At the PBEsol, with HSE06's band energies level, Au2Cl8Pb (#97) shows a hole momentum relaxation time of 4 fs, a μ_h (best axis, full matrix elements) of 2 cm² V⁻¹ s⁻¹, a valence-band DOS mass m*_DOS based on HSE06 band energies of 5.91 mₑ, a μ_h along c (tetragonal, trigonal or hexagonal) of 1 cm² V⁻¹ s⁻¹, a p-type Seebeck coefficient magnitude predicted by that model for 10¹⁸ carriers/cm³ of 690 μV K⁻¹ and a μ(m*_DOS/m_0)^(3/2) for holes of 24 cm² V⁻¹ s⁻¹.
At the PBEsol, with HSE06's band energies level, Mg2Al2Se4S (P-3m1) shows a hole momentum relaxation time of 13 fs, a μ_h (best axis, full matrix elements) of 39 cm² V⁻¹ s⁻¹, a valence-band DOS mass m*_DOS based on HSE06 band energies of 1.18 mₑ, a μ_h along c (tetragonal, trigonal or hexagonal) of 0 cm² V⁻¹ s⁻¹, a p-type Seebeck coefficient magnitude predicted by that model for 10¹⁸ carriers/cm³ of 430 μV K⁻¹ and a μ(m*_DOS/m_0)^(3/2) for holes of 33 cm² V⁻¹ s⁻¹.